Computed values

compound  symmetry  system  functional  remark  result
Ni2InBi  Pmn2_1, #31  (010) in-plane biaxial strain of +4.5%, no out-of-plane cell relaxation  DFT (PBE)  -  electronic density of states near the Fermi level (within about 0.2 eV) 0.729 states/eV per atom; strain energy per atom 39.69 meV per atom; half-trace of the in-plane stress tensor (compression negative) 7.108 GPa
YB6  Pm-3m  -  revTPSS  -  electronic density of states near the Fermi level (within about 0.2 eV) 0.120 states/eV per atom
Pd2Pt2SeSTe2  P3m1  on the lattice of Pd2Ni2SeSTe2  DFT (PBE)  -  electronic density of states near the Fermi level (within about 0.2 eV) 0.488 states/eV per atom
FeAl2B6  C2/m, #12  -  DFT (PBEsol)  -  electronic density of states near the Fermi level (within about 0.2 eV) 0.249 states/eV per atom; spin polarization ratio near the Fermi energy -12.35 %; largest single-site spin moment (m_max) 1.859 Bohr magnetons
Ga2Ir  P4/mmm  on the lattice of Ga2Cu  DFT (PBEsol)  -  electronic density of states near the Fermi level (within about 0.2 eV) 0.430 states/eV per atom; mean Fermi velocity ⟨vF⟩ 7.198 10⁵ m/s
Hf2NO  R-3m, #166  -  r2SCAN meta-GGA  -  electronic density of states near the Fermi level (within about 0.2 eV) 0.367 states/eV per atom; mean Fermi velocity ⟨vF⟩ 7.439 10⁵ m/s
TaCrP8  C2, #5  (001) in-plane biaxial strain of +2%, no out-of-plane cell relaxation  r2SCAN meta-GGA  -  electronic density of states near the Fermi level (within about 0.2 eV) 0.252 states/eV per atom
PdTaNbS6  -  sheet, +6% uniaxial strain along a shortest lattice vector  PW91  -  electronic density of states near the Fermi level (within about 0.2 eV) 0.086 states/eV per atom
InTaP2O  C2/m, #12  under 12 GPa pressure  DFT (PBEsol)  doubtful  electronic density of states near the Fermi level (within about 0.2 eV) 0.073 states/eV per atom
B31 NiSi  -  under biaxial strain of -0.8% in the (010) plane  DFT (PBEsol)  -  electronic density of states near the Fermi level (within about 0.2 eV) 0.245 states/eV per atom; half-trace of the in-plane stress tensor (compression negative) -1.308 GPa
PdAuSn8  C222, #21  -  DFT (PBEsol)  -  electronic density of states near the Fermi level (within about 0.2 eV) 0.381 states/eV per atom
Ga2STe2  -  sheet  DFT (PBE)  -  electronic density of states near the Fermi level (within about 0.2 eV) 0.350 states/eV per atom
PbZnTe2  R-3m  -  WC  -  electronic density of states near the Fermi level (within about 0.2 eV) 0.190 states/eV per atom; mean Fermi velocity ⟨vF⟩ 5.583 10⁵ m/s
Ag2CuSn  P3m1, #156  -  r2SCAN meta-GGA  -  electronic density of states near the Fermi level (within about 0.2 eV) 0.340 states/eV per atom
HfTi2N3  I4/mmm, #139  under biaxial strain of +2.25% in the (001) plane  DFT (PBE)  -  electronic density of states near the Fermi level (within about 0.2 eV) 0.409 states/eV per atom; strain energy per atom 19.32 meV per atom; half-trace of the in-plane stress tensor (compression negative) 12.60 GPa
ordered IrAuGa1.5Al1.5  Pm, #6  uniaxial strain ε = +0.8% along [001]  DFT (PBE)  -  electronic density of states near the Fermi level (within about 0.2 eV) 0.210 states/eV per atom